ordered Sn0.375Si0.125Ge0.5 [#156], (11-20) in-plane biaxial strain of -1.5% by PBE+SOC (remark: doubtful) => E_strain 2.348 meV/atom
Th2CeO6 [Immm], +1.6% uniaxial strain along [001] by r2SCAN meta-GGA => maximum first-shell bond length around cerium 2.398 Å
Bi2Te3 [#166] by PBE+D3(BJ) (remark: doubtful: the gap is so narrow that the bands may be inverted) => conduction-band effective mass 0.08 m₀; vs experiment: electron mass 0.58 m_e (tetradymite, density-of-states)
Hf3O [#167] by DFT (PBE) => V/N 17 Å3/atom
Ba3SnTi2O9 [#123], (100) in-plane biaxial strain of -0.5% by rigid-ion Morse (force field) => E_strain 0.519 meV/atom, average of the two in-plane principal stresses (tension taken as positive) -1.268 GPa
Fe2NiB3 [#63], (001)-plane biaxial strain: -4.5%, cell clamped out of plane by DFT (PBE) => DOS within ~0.4 eV of EF 0.478 states/eV per atom, spin polarization P close to the Fermi level -9.87 %, largest local spin magnetic moment μ_spin 0.435 μ_B, E_strain 69.92 meV/atom, average of the two in-plane principal stresses (tension taken as positive) -35.12 GPa
GeWS3Se [P3m1], at 3 GPa by rev-vdW-DF2 => V/N 18 Å3/atom
ordered Sn0.5Ge0.5 [#186] by DFT (PBE) (remark: doubtful: it includes the strain energy of another functional's geometry) => total energy with respect to the P2 structure -115.3 meV/atom
LiSbSeTe [#156] by SevenNet-l3i5 (machine-learned potential) => elastic stiffness c44 9.76 GPa
TiSSe, nanosheet by PBEsol+SOC (remark: doubtful) => valence band maximum below the vacuum level 6.2 eV
ZnCdAl [P4mm], -1% uniaxial strain along [110] by DFT (PBEsol) => V/N 18 Å3/atom
Cd2ZnTe3 [P3m1] by DFT-LDA => elastic stiffness c33 83.37 GPa, elastic stiffness c44 15.37 GPa, VRH Poisson's ratio 0.335, longitudinal wave velocity of the polycrystalline aggregate 3.464 km s⁻¹, shear sound speed (polycrystalline) 1.725 km s⁻¹, ΘD (elastic) 182.6 K